formula	symmetry	system	theory	remark	electron affinity [eV]
monoclinic ZnCd2Te3 (010)	Cc, monoclinic	top layer CdZnTe2, then Te, from the bulk band edges	r2SCAN+rVV10	-	4.13
Ag2GeSe2S	Cmc21	(110) surface, ending in SeS over Ge, from the bulk band edges	r2SCAN+rVV10	-	5.10
cubic TiBa4As4 (210)	P-43n, cubic	top layer As (out of Ba5As2), then Ba, As, Ba (out of Ba5As), Ti, 4 Ba (out of Ba5As) and As, from the bulk band edges	r2SCAN+rVV10	-	2.10
güggenite (MgCu2O3)	-	(001) slab, top layer Mg, then O and 2 Cu, from the bulk band edges	DFT (r2SCAN)	-	2.33
tetragonal CdMgSi2P4 (101)	I-4, tetragonal	top layer a half-occupied layer of P, then Mg, from the bulk band edges	hybrid DFT (HSE06)	-	3.27
PbSnTe2	R3m	(10-14) surface, ending in Te over Sn, from the bulk band edges	r2SCAN+rVV10	-	4.62
monoclinic RuSrO3 (110)	Cm, monoclinic	top layer Sr, then O and 2 O, from the bulk band edges	DFT (r2SCAN)	-	3.63
CuH	P63mc	(10-10) surface, ending in CuH over CuH, from the bulk band edges	DFT (r2SCAN)	-	3.83
RbGd2CuSe4	Cmcm	(001) surface, ending in Se over Gd, from the bulk band edges	hybrid DFT (HSE06)	-	3.81
C12H9I2N3Pb	Cc	(20-1) surface, ending in H over H and C2HI, from the bulk band edges	hybrid DFT (HSE06)	-	3.26
monoclinic Ga2CoF9 (100)	C2/m, monoclinic	top layer a half-occupied layer of F, then Ga, from the bulk band edges	r2SCAN+U	-	8.03
trigonal Nb2SrBa3O9 (0001)	P-3m1, trigonal	top layer a half-occupied layer of Sr, then BaO3, from the bulk band edges	hybrid DFT (HSE06)	-	-1.03
orthorhombic Zn2CdMg2Se5 (010)	Imm2, orthorhombic	top layer CdSe, then ZnSe, from the bulk band edges	hybrid DFT (HSE06)	-	3.90
orthorhombic InMgYTe3 (010)	Cmcm, orthorhombic	top layer In, then 2 Te, from the bulk band edges	r2SCAN+rVV10	-	3.26
rhombohedral AlScCO (0001)	R-3m, rhombohedral	top layer a half-occupied layer of Sc, then O, from the bulk band edges	hybrid DFT (HSE06)	-	1.58
orthorhombic Zn5Te4S (010)	Imm2, orthorhombic	top layer Zn, then Te, Te, Zn and ZnS, from the bulk band edges	r2SCAN+rVV10	-	3.70
orthorhombic AlAgSeS (110)	I2_12_12_1, orthorhombic	top layer S, then AgAl, from the bulk band edges	hybrid DFT (HSE06)	-	3.94
monoclinic PtP2O7 (010)	P2_1/c, monoclinic	top layer a half-occupied layer of Pt, then O, from the bulk band edges	DFT (r2SCAN)	-	6.01
trigonal CaCO3 (10-12)	P321, trigonal	top layer O, then CaCO, from the bulk band edges	hybrid DFT (HSE06)	-	0.44
hexagonal Zn3Sr4F14 (10-10)	P-62m, hexagonal	top layer F, then SrF, from the bulk band edges	hybrid DFT (HSE06)	-	2.04
orthorhombic Pr6N3S4Br (102)	Pnma, orthorhombic	top layer S, then 2 Pr, from the bulk band edges	hybrid DFT (HSE06)	4f levels left out	2.84
monoclinic In2Ag2SeS3 (20-1)	C2, monoclinic	top layer S, then In, from the bulk band edges	hybrid DFT (HSE06)	-	4.96
PtAsP	P213	(100) surface, ending in AsP over Pt, from the bulk band edges	hybrid DFT (HSE06)	-	4.61
Mg2TeS	I-42d	(101) surface, ending in half a plane of Te over Mg, from the bulk band edges	r2SCAN+rVV10	-	3.32
Ag2VO(P2O7)	P21/c	(100) surface, ending in O (out of AgO) over Ag (out of AgO) and OP, from the bulk band edges	r2SCAN+U	-	4.81
rhombohedral RhCaSr3O6 (10-11)	R-3c, rhombohedral	top layer O, then SrCa, from the bulk band edges	hybrid DFT (HSE06)	-	2.13
tetragonal Cu2SrO2 (001)	I4_1/amd, tetragonal	top layer a half-occupied layer of SrO2, then 2 Cu, from the bulk band edges	DFT (r2SCAN)	-	1.53
monoclinic Fe2Ba2LiN3 (110)	C2/c, monoclinic	top layer N, then Fe, from the bulk band edges	hybrid DFT (HSE06)	-	0.97
tetragonal SnSr2O4 (001)	P4_2/ncm, tetragonal	top layer 2 O, then 2 Sr, from the bulk band edges	DFT (r2SCAN)	-	0.99
monoclinic Al2GaN3 (101)	Cm, monoclinic	top layer Al3N3, then Ga2AlN3, from the bulk band edges	DFT (r2SCAN)	-	2.20
AgNbO(SeO3)2	Cmcm	(110) surface, ending in O over half a plane of Ag, Se and 3 O, from the bulk band edges	hybrid DFT (HSE06)	-	4.05
tetragonal BiSrS2F (112)	P4/nmm, tetragonal	top layer S (out of SrS), then Bi, a half-occupied layer of F, S, Sr (out of SrS) and SrS, from the bulk band edges	r2SCAN+rVV10	-	4.26